DFT results

HfTiV2O8 in Cmm2 (-2.4% uniaxial strain along [100]) was studied in DFT (PBE), where its volume equals 11 A^3/atom.